{"formula": "Langmuir–Hinshelwood step acac(a) + HCOOH(a) → Hacac(a) + HCOO(a) over Mo(321)", "case": "Hacac: acetylacetone (enol), acac: acetylacetonate", "xc": "rev-vdW-DF2", "remark": "not checked against measurements", "reaction energy E_rxn, non-interacting separate adsorbates [eV]": -0.13}
{"formula": "Σ77 (8-23)[11-2] symmetric tilt grain boundary in fcc Al", "xc": "RPBE", "remark": "the same calculation in r2SCAN missed its lab check", "grain boundary formation energy [J/m^2]": 0.431}
{"formula": "substrate-free Hf0.5Zr0.5O2 film 8 cation layers thick, cut parallel to the (110) plane of the monoclinic P21/c crystal", "case": "alternating Hf/Zr planes, under -3% in-plane biaxial strain, no adsorbates", "xc": "r²SCAN+rVV10", "remark": "not checked against measurements", "layer-resolved ECoN, cation layer 1 from the higher-E_vac surface": 5.4, "layer-resolved ECoN, cation layer 2 from the higher-E_vac surface": 6.6, "layer-resolved ECoN, cation layer 3 from the higher-E_vac surface": 6.8, "layer-resolved ECoN, cation layer 4 from the higher-E_vac surface": 6.7, "layer-resolved ECoN, cation layer 5 from the higher-E_vac surface": 6.8, "layer-resolved ECoN, cation layer 6 from the higher-E_vac surface": 6.8}
{"formula": "amorphous SiO2 with 4.1 OH per nm², carrying the product of O-H* + Mo(cht)(CO)3 → O-Mo(CO)3(cht·H)*", "case": "H2 adsorbed, 1.45 nm² cell", "xc": "transition-state theory on rev-vdW-DF2//r²SCAN+rVV10", "remark": "not checked against measurements; one patch of a glass that a learned potential made; the slab has a lower form", "Arrhenius activation energy for molecular desorption (250 °C) [eV]": 0.04, "log10 of the rate coefficient for molecular desorption in s⁻¹ at 150 °C": 12.8, "log10 of the rate coefficient for molecular desorption in s⁻¹ at 250 °C": 12.9, "log10 of the rate coefficient for molecular desorption in s⁻¹ at 350 °C": 13.0, "log10 of the rate coefficient for molecular desorption in s⁻¹ at 450 °C": 13.0}
{"formula": "Sn replacing one Ni atom at a depth of 0.7 Å in Ni-terminated δ-Ni2Si(100)", "case": "tin atom shifts off its nominal site on relaxing, crystal axes b < a < c", "xc": "r²SCAN+rVV10 on rescaled rev-vdW-DF2 geometries", "remark": "the same calculation in rev-vdW-DF2 missed its lab check on pure metals; reference state: a host atom moved far off its site", "segregation energy ΔE_seg referenced to a like site 3.8 Å beneath the surface (negative values favour this site) [eV]": -2.65}
{"formula": "F interstitial defect in a low-density amorphous InGaZnO4 network (5.24 g cm⁻³)", "case": "net charge -1, twofold-coordinated fluoride, Zn–F = 1.94 Å, Ga–F = 2.02 Å", "xc": "r²SCAN", "remark": "a learned potential made the glass", "harmonic wavenumber of the highest localised defect vibration (host immobilised) [cm⁻¹]": 416, "Bader charge q_Bader of that F [e]": -0.80}
{"formula": "pair of neutral Fe and Ir atoms in vacuum", "case": "lowest electronic state obtained, classical binary collision, repulsive part of the potential only, energy in the centre-of-mass frame", "xc": "scalar-relativistic PBE0", "remark": "not checked against measurements", "diffusion cross section at 100 eV [Å²]": 4.00, "diffusion cross section at 300 eV [Å²]": 2.66, "diffusion cross section at 1000 eV [Å²]": 1.56, "diffusion cross section at 3000 eV [Å²]": 0.876}
{"formula": "L12 TaIr3", "sg": "#221", "xc": "r²SCAN + Boltzmann transport with electron-phonon scattering", "remark": "this method missed its lab check on Hall coefficients for a constant mean free path", "ordinary RH (295 K, B → 0) [×10⁻¹⁰ m³/C]": 5.11, "phonon-limited μH(295 K) [cm²/(V s)]": 66}
{"formula": "amorphous In-Ga-Zn oxide (In:Ga:Zn = 2:2:1)", "case": "Zn atom (bonded to 4 O; 3.38 Å from the defect) at interstitial H (charge +1; as a hydroxyl; nearest metals Zn at 2.3 Å, Zn at 2.5 Å, In at 2.7 Å, Ga at 2.9 Å and Ga at 3.0 Å)", "xc": "r²SCAN", "remark": "such values missed their lab check; a learned potential made the glass; includes a lasting rearrangement of the glass", "⁶⁷Zn quadrupolar coupling constant C_Q [MHz]": 17.6, "quadrupolar asymmetry": 0.66}
{"formula": "amorphous indium zinc oxide with an atomic In:Zn ratio of 5:1", "case": "O atom (bonded to 3 In; 3.21 Å from the defect) at an O vacancy (charge 0; the missing O was bonded to 3 In; nearest metals In at 1.9 Å, In at 2.5 Å, In at 2.5 Å, In at 3.1 Å and In at 3.3 Å)", "xc": "r²SCAN", "remark": "not checked against measurements; a learned potential made the glass; it may ionize in a larger cell; with the core hole its sign may differ", "initial-state ΔBE(O 1s) vs. the O mean in the defect-free film [eV]": -0.32, "O 1s binding energy shift without final-state effects, relative to the same atom in the absence of the defect [eV]": 0.00}
{"formula": "Mo(N(CH3)2)(NH2)* → Mo(NH2)* + N(CH3)2* on the Mo/N-terminated β-Mo2N(001) surface", "xc": "harmonic transition-state theory on optB88-vdW//rev-vdW-DF2", "remark": "the same calculation in rev-vdW-DF2 missed its lab check on barriers; the saddle has no imaginary mode on a rigid slab; an earlier saddle may be higher", "lg(k_fwd/s⁻¹) at 200 °C": -0.2, "lg(k_fwd/s⁻¹) at 300 °C": 2.1, "lg(k_fwd/s⁻¹) at 400 °C": 3.7, "lg(k_rev/s⁻¹) at 300 °C, site-normalised, unit coverages": 11.0}
{"formula": "HBr adsorbed on Si-terminated C54-TiSi2(111)", "xc": "optB88-vdW//rev-vdW-DF2", "remark": "the same calculation in rev-vdW-DF2 missed its lab check on binding energies", "adsorption Gibbs free energy ΔG_ads(T, p) at T = 200 °C and p = 10 Pa, harmonic approximation [eV]": 0.71, "adsorption Gibbs free energy ΔG_ads(T, p) at T = 300 °C and p = 10 Pa, harmonic approximation [eV]": 0.91, "adsorption Gibbs free energy ΔG_ads(T, p) at T = 400 °C and p = 10 Pa, harmonic approximation [eV]": 1.12}
{"formula": "gaseous RhCl4⁻", "case": "triplet, anion of: rhodium tetrachloride", "xc": "r²SCAN-D4//ωB97X-D3(BJ)", "E(singlet) − E(triplet) [eV]": 0.43}
{"formula": "monoclinic hafnia", "sg": "#14", "case": "P_{Hf} defect, spin magnetic moments of 1 and 0 μB in charge states 0 and -1, respectively", "xc": "HSE", "remark": "one charge is never the lowest (negative U); such energies were too low in their lab check", "Eem^vert (e⁻ capture, initial q = 0) [eV]": 1.69, "vertical defect-to-conduction-band transition energy, initial charge -1 [eV]": 4.30}
{"formula": "an isolated pair of neutral Zr and Pb atoms", "case": "lowest electronic state found, relative to the separate atoms", "xc": "scalar-relativistic LDA", "remark": "not checked against measurements; lacks spin-orbit coupling, which matters here", "interaction potential at an internuclear distance of 1.8 Å [eV]": 9.067, "interaction potential at an internuclear distance of 2 Å [eV]": 1.994, "interaction potential at an internuclear distance of 2.2 Å [eV]": -1.367, "interaction potential at an internuclear distance of 2.4 Å [eV]": -2.758, "interaction potential at an internuclear distance of 2.6 Å [eV]": -3.128}
{"formula": "gas-phase reaction SnF4(py) → SnF4 + pyridine", "case": "py: pyridine", "xc": "a collision-limit estimate on PBE0-D3(BJ)", "remark": "not checked against measurements", "log₁₀ of the upper-bound high-pressure-limit rate coefficient in s⁻¹ at 200 °C": 4.4, "log₁₀ of the upper-bound high-pressure-limit rate coefficient in s⁻¹ at 300 °C": 6.7, "log₁₀ of the upper-bound high-pressure-limit rate coefficient in s⁻¹ at 400 °C": 8.4}
{"formula": "SiCl3* -> SiCl2* + Cl* on PtSi(011) with Si termination, in the b < a < c setting", "xc": "rev-vdW-DF2", "remark": "this method missed its lab check", "forward barrier Ea,fwd, referenced to the adsorbed reactant [eV]": 0.37}
{"formula": "hafnon (hafnium silicate)", "case": "B_{O} defect", "xc": "DD-RSH-CAM", "remark": "a charge may not be stable", "spectral width of the emission at T = 300 K (h⁺ capture, initial q = +2) [eV]": 1.04}
{"formula": "amorphous 4:2:3 indium-gallium-zinc oxide", "case": "In atom (bonded to 5 O; to 6 O without the defect; 3.65 Å from the defect) at interstitial H (charge +1; as a hydroxyl; nearest metals Zn at 2.2 Å, Zn at 2.6 Å, In at 2.6 Å, In at 2.7 Å and In at 2.8 Å)", "xc": "r²SCAN", "remark": "such values missed their lab check, which had only other elements; a learned potential made the glass; the sign means little, as η is near 1", "quadrupole coupling constant C_Q of ¹¹⁵In [MHz]": -237, "quadrupolar asymmetry": 0.98}
{"formula": "O transport along the (11-21)/[1-100] symmetric tilt grain boundary in hexagonal close-packed Ru", "xc": "r²SCAN", "remark": "this method missed its lab check", "segregation energy relative to the most stable site in bulk Ru (negative = favourable) [eV]": -0.60}
{"formula": "Zr3Al", "sg": "#221", "case": "O_{i} defect", "xc": "RPBE + defect scattering theory", "remark": "not checked against measurements", "residual resistivity per atomic percent in the dilute limit [μΩ cm per at.%]": 28.7}
{"formula": "bare W(110) versus methylated amorphous SiO2 (a model of SiOCH), with 2.8 Si-CH3 and 1.4 OH per nm²", "case": "initial uptake of tetrakis(dimethylamido)hafnium after the inhibitor acetylacetone (enol) (100 Pa; a full layer wherever it stays), precursor at 10 Pa", "xc": "transition-state theory on rev-vdW-DF2//r²SCAN+rVV10 (no better than guessing on published processes)", "remark": "this method missed its lab check on sticking probabilities; first steps on ideal surfaces, not a film's selectivity; one patch of a glass that a learned potential made; the slab may have a lower form; this approach missed its lab check on selectivity; uptake on SiOCH may be too high; uptake on W(110) may be too high", "decadic logarithm of the uptake rate ratio r(W(110))/r(SiOCH) at 150 °C": -23.7, "decadic logarithm of the uptake rate ratio r(W(110))/r(SiOCH) at 250 °C": -21.2, "decadic logarithm of the uptake rate ratio r(W(110))/r(SiOCH) at 350 °C": -19.5}
{"formula": "4H-silicon carbide", "sg": "#186", "case": "H_{i} defect, 4H polytype, +1 charge state, free-carrier scattering neglected, directionally averaged", "xc": "HSE06 (partly with r²SCAN force constants) + T-matrix and Boltzmann transport", "remark": "the same calculation in r2SCAN missed its lab check on dopants that give free carriers; the defect's scattering is probably a little low; rough, as an atom is too loosely held to be harmonic", "κph (T = 300 K, n_def = 1 × 10¹⁷ cm⁻³) [W m⁻¹ K⁻¹]": 469, "phononic thermal conductivity at 300 K with 1 × 10¹⁸ defects per cubic centimeter [W m⁻¹ K⁻¹]": 451, "phonon thermal conductivity at 300 K and a defect density of 1 × 10¹⁹ cm⁻³ [W m⁻¹ K⁻¹]": 379, "κ_latt(300 K) at a defect concentration of 1×10²⁰ cm⁻³ [W m⁻¹ K⁻¹]": 241, "300 K lattice thermal conductivity at a defect density of 1E21 cm-3 [W m⁻¹ K⁻¹]": 103}
{"formula": "N_O in amorphous In-Ga-Zn-O (In:Ga:Zn = 3:2:1)", "case": "on a threefold-coordinated O site with Ga (1.85, 1.88 Å) and In (2.20 Å) neighbors in the pristine host", "xc": "r²SCAN", "remark": "a learned potential made the glass; not checked against measurements, and a related check on crystals missed; one site in one model", "reaction energy for filling the oxygen vacancy with ½N2 (charge state 0 → -1, Fermi level at the CBM, negative if favorable) [eV]": 0.20, "reaction energy for filling the oxygen vacancy with ½N2 (charge state +2 → -1, Fermi level at the CBM, negative if favorable) [eV]": 1.33}